Computed values

rev-vdW-DF2 predicts that niobium occupying one tungsten site in a single layer of 2H-WSe2 in vacuum with both in-plane lattice constants reduced by 2% (remark: depends on the cell's size; a carrier spreads over the cell; not checked against measurements) has a ΔHf of the neutral defect from bcc Nb and bcc W of -0.69 eV. hybrid DFT (HSE06) predicts that Cr substitutional at the W site of freestanding single-layer 2H-WS2 (remark: a hybrid suits the metal reservoir poorly; a lower bound, as the guest's own compounds aren't counted; not checked against measurements) has a ΔEf, neutral charge state, W-rich, Cr supplied by bcc Cr of 1.64 eV and a ΔEf, neutral charge state, S-rich, Cr supplied by bcc Cr of -1.10 eV. r²SCAN+rVV10 gives Pb on S's site in free-standing monolayer 2H-MoS2 (remark: not checked against measurements) a formation energy when neutral (from fcc Pb and α-S) of 2.68 eV.